Calculated properties

GeHfO6Zn2 (R3, No. 146) by hybrid DFT (HSE06) (remark: doubtful) -> mh* (harmonic average over directions) 1.287 m_e
orthorhombic SiP2 (Pnma), sheet, 3 layers by DFT-LDA -> mh* (harmonic average over directions) 0.684 m_e
ordered LiBr0.5I0.5 (I-42d, No. 122) by DFT (PBEsol) -> mh* (harmonic average over directions) 1.297 m_e, Voigt–Reuss–Hill shear modulus 5.39 GPa, Young's modulus (Voigt–Reuss–Hill average) 14.73 GPa, c11 22.28 GPa, c12 16.38 GPa
N2OTaY (Pmc2_1, No. 26) by WC -> mh* (harmonic average over directions) 0.899 m_e